Computed values

| Compound | Case | Functional | Result |
|---|---|---|---|
| gas-phase abstraction Ti(N(CH3)2)2Cl2 + O → Ti(CH3NCH2)(N(CH3)2)Cl2 + OH | - | ωB97X-D3(BJ) | C–H bond distance (reacting bond, first reactant) 1.11 angstrom; C–H Mayer bond order in the first reactant (reacting bond) 0.95; Hirshfeld atomic charge on titanium in reactant 1 0.45 e; Hirshfeld charge of the reaction-site C atom in the first reactant -0.05 e |
| product complex of the gas-phase abstraction Ir(Me-amd)(CO)2 + O → Ir(CH3NC(CH2)NCH3)(CO)2 + OH | triplet; Me-amd: N,N'-dimethylacetamidinate | ωB97X-D3(BJ) | length of the C–H bond that is cleaved in the reaction 4.70 angstrom; Mayer bond order for the carbon–hydrogen bond that undergoes cleavage in the reaction 0.00; O–H distance (bond formed in the reaction) 0.96 angstrom; Mayer bond order of the new O–H bond made by the reaction 0.97 |
| the transition state of the gas-phase abstraction Co(acac)2 + O → Co(CH3C(O)CHC(CH2)O)(acac) + OH | quartet path; acac: acetylacetonate | ωB97X-D3(BJ) | d(C–H) of the breaking bond 1.32 angstrom; C–H Mayer BO (bond being broken) 0.55; d(O–H) of the forming bond 1.25 angstrom; Mayer bond order of the incipient O···H bond 0.43 |
| gas-phase abstraction Sc(N(CH₃)₂)3 + NH₂ → Sc(CH₃NCH₂)(N(CH₃)₂)2 + NH₃ | - | ωB97X-D3(BJ) | C–H bond distance (reacting bond, first reactant) 1.11 angstrom; C–H Mayer bond order in the first reactant (reacting bond) 0.95; Hirshfeld atomic charge on scandium in reactant 1 0.68 e; Hirshfeld charge of the reaction-site C atom in the first reactant -0.07 e |
| abstraction Ga(C₂H₅)₃(g) + Br(g) → Ga(CH₃CH)(C₂H₅)₂(g) + HBr(g) | - | ωB97X-D3(BJ) | C–H bond distance (reacting bond, first reactant) 1.11 angstrom; C–H Mayer bond order in the first reactant (reacting bond) 0.92; Hirshfeld atomic charge on gallium in reactant 1 0.50 e; Hirshfeld charge of the reaction-site C atom in the first reactant -0.23 e |